DFT results

Zr3AlN (space group Cmcm), W substituting for Zr (15-fold site), 1 in 18 by vdW-DF-cx -> electronic density of states near the Fermi level (within about 0.4 eV) 0.578 states/eV per atom
Co3PtAl4 (space group R3) by PBEsol+DMFT -> computed bandgap energy 0.00 eV
Cu3Au2Sn (space group C2) by r2SCAN+SOC (remark: doubtful) -> energy of mixing ΔE_mix (reference states: Au5Sn and Cu5Sn, both in space group R32) -18.58 meV/atom
ordered LaIn0.5Ga0.5(110) slab (space group P4/mmm), film thickness 5.4 Å by optB88-vdW (remark: doubtful) -> electronic density of states near the Fermi level (within about 0.2 eV) 0.824 states/eV per atom
SrCa5Se6 (space group C2/m), (010) surface, 18.9 Å film by HISS -> electron affinity χ 2.20 eV
Cu2TiSeTe2 (space group Cmc21) by MACE-MPA-0 (machine-learned potential) -> formation energy per atom -0.41 eV per atom
V11Mo (space group Immm) by r²SCAN -> lattice constant a 4.218 Å, b-axis length 5.991 Å, unit-cell parameter c 12.76 Å, density ρ 6.759 g/cm3, average nearest-neighbour interatomic distance 2.561 Å, shortest nearest-neighbor distance 2.537 Å
Zr2Si (space group P-62m) by PET-MAD-S 1.6 (machine-learned potential) -> elastic stiffness coefficient c44 74.69 GPa, Hill-averaged Poisson ratio 0.279, aggregate compressional wave velocity VP 5.699 km s⁻¹, isotropic aggregate VS 3.158 km s⁻¹, ΘD (elastic) 386.6 K
AuIn2Sn2Sb (space group R-3m) by HISS (remark: doubtful) -> electronic density of states near the Fermi level (within about 0.4 eV) 0.426 states/eV per atom
ordered GaP0.25Sb0.75 (space group R3m), substitutional Mg on the Ga site (site 1 of 4), on 1 of 16 sublattice sites by r²SCAN -> lattice constant a 4.218 Å, unit-cell parameter c 41.78 Å, ⟨d⟩ from the doped site to its 4 NNs 2.651 Å, change in cell volume per atom 0.691 %
TiW3(010) slab (space group Immm), film thickness 8.9 Å by MS-B86bl (remark: doubtful: it includes the strain energy of another functional's geometry) -> surface energy 3.06 J/m²
Au4Cu3Zn (space group C2/m), substitutional Ni on the Cu site (next to 8 Au and 4 Zn), on 1 of 12 sublattice sites by GGA-PBEsol -> lattice constant a 5.630 Å, b-axis length 5.628 Å, unit-cell parameter c 7.809 Å, ⟨d⟩ from the doped site to its 12 NNs 2.730 Å, change in cell volume per atom -0.274 %
Ba2CaIn2Sb4 (space group C2/m), (010) surface, 10.2 Å film by r²SCAN (remark: doubtful) -> electronic density of states near the Fermi level (within about 0.2 eV) 0.368 states/eV per atom
CsCl-type UAs(110) slab, film thickness 9.8 Å by DFT-LDA -> computed bandgap energy 0.00 eV [observed: bulk UAs (Fm-3m): band gap = 0 eV (a metal, no gap)]
Hf2ZrTaFe8 (space group P3m1) by SevenNet-0 (machine-learned potential) -> elastic stiffness coefficient c44 47.18 GPa, Hill-averaged Poisson ratio 0.344
TiAl (space group P3m1) by DFT-LDA -> electronic density of states near the Fermi level (within about 0.4 eV) 0.897 states/eV per atom